Calculated properties

(001)-oriented NiPt<sub>3</sub>Ta surface (space group C2/c, #15), 6.7 Å thick layer / HSE / calculated electronic band gap: 0.00 eV